- alpha-aluminum(III) oxide (space group R$\bar{3}$c), Zn-vacancy pair (Zn$_{Al}$–Va$_{O}$), charge +2, spin 1/2, about C1 symmetry, nucleus: O with 3 Al at 1.87 to 2.02 Å and 1 Zn at 2.00 Å, with the most spin: HSE06 hybrid DFT principal ¹⁷O hyperfine value (smallest in size) 5.31 MHz, principal ¹⁷O hyperfine value (middle in size) 5.58 MHz, principal ¹⁷O hyperfine value (largest in size) -97.6 MHz, core-polarization part of the isotropic ¹⁷O hyperfine coupling 28.8 MHz
- hafnium(IV) silicate (space group I4$_1$/amd), La replacing Hf (La$_{Hf}$), charge +1, spin 1, about C1 symmetry, nucleus: O with 1 Si at 1.65 Å and 1 Hf at 2.09 Å, with the most spin, mean of 2 alike: HSE06 hybrid DFT (remark: the defect's images may have set the spin's place) principal ¹⁷O hyperfine value (smallest in size) 17.5 MHz, principal ¹⁷O hyperfine value (middle in size) 18.1 MHz, principal ¹⁷O hyperfine value (largest in size) -120 MHz, core-polarization part of the isotropic ¹⁷O hyperfine coupling 38.8 MHz
- monoclinic hafnium(IV) oxide, C-Ca pair (C$_{O}$–Ca$_{Hf}$), charge -1, spin 1/2, on the O site with 3 Hf at a mean 2.08 Å, about C1 symmetry, nucleus: O with 3 Hf at 2.05 to 2.09 Å, 2.76 Å from the atom with the most spin: HSE06 hybrid DFT principal ¹⁷O hyperfine value (smallest in size) -7.86 MHz, principal ¹⁷O hyperfine value (middle in size) -7.95 MHz, principal ¹⁷O hyperfine value (largest in size) -21.7 MHz, core-polarization part of the isotropic ¹⁷O hyperfine coupling 3.56 MHz
- periclase (magnesium monoxide), Sc-vacancy pair (Sc$_{Mg}$–Va$_{Mg}$), charge +2, spin 3/2, about C2v symmetry, nucleus: O with 5 Mg at 2.13 to 2.23 Å, with the most spin, mean of 2 alike: HSE06 hybrid DFT principal ¹⁷O hyperfine value (smallest in size) 21.8 MHz, principal ¹⁷O hyperfine value (middle in size) 22.6 MHz, principal ¹⁷O hyperfine value (largest in size) -89.4 MHz, core-polarization part of the isotropic ¹⁷O hyperfine coupling 31.6 MHz
- OZn, zinc-site technetium, charge +3, spin 1, about C3v symmetry, nucleus: O with 3 Zn at 1.97 Å and 1 Tc at 2.11 Å, 2.11 Å from the atom with the most spin: HSE06 hybrid DFT principal ¹⁷O hyperfine value (smallest in size) 1.91 MHz, principal ¹⁷O hyperfine value (middle in size) 1.91 MHz, principal ¹⁷O hyperfine value (largest in size) 5.56 MHz, core-polarization part of the isotropic ¹⁷O hyperfine coupling -0.28 MHz
- monoclinic zirconium(IV) oxide (space group P2$_1$/c), Al-H pair (Al$_{Zr}$–H$_{i}$), charge +1, spin 1/2, about C1 symmetry, nucleus: O with 3 Zr at 2.14 to 2.23 Å, with the most spin: HSE06 hybrid DFT (remark: a lower, rearranged state exists) principal ¹⁷O hyperfine value (smallest in size) 66.0 MHz, principal ¹⁷O hyperfine value (middle in size) 66.7 MHz, principal ¹⁷O hyperfine value (largest in size) -288 MHz, core-polarization part of the isotropic ¹⁷O hyperfine coupling 102 MHz
- zircon-type ZrSiO$_4$, Al-H pair (Al$_{Si}$–H$_{i}$), charge +1, spin 1/2, about C1 symmetry, nucleus: O with 1 Si at 1.63 Å and 2 Zr at 2.13 to 2.34 Å, 2.68 Å from the atom with the most spin: HSE06 hybrid DFT principal ¹⁷O hyperfine value (smallest in size) 0.40 MHz, principal ¹⁷O hyperfine value (middle in size) 0.61 MHz, principal ¹⁷O hyperfine value (largest in size) -31.1 MHz, core-polarization part of the isotropic ¹⁷O hyperfine coupling 8.61 MHz
- β-gallium sesquioxide, Mg-Zn pair (Mg$_{Ga}$–Zn$_{Ga}$), charge -1, spin 1/2, on the Ga site with 4 O at a mean 1.84 Å and the Ga site with 6 O at a mean 2.00 Å, about C1 symmetry, nucleus: O with 3 Ga at 1.86 to 1.99 Å, 2.53 Å from the atom with the most spin: HSE06 hybrid DFT principal ¹⁷O hyperfine value (smallest in size) -8.62 MHz, principal ¹⁷O hyperfine value (middle in size) -8.68 MHz, principal ¹⁷O hyperfine value (largest in size) -73.2 MHz, core-polarization part of the isotropic ¹⁷O hyperfine coupling 18.2 MHz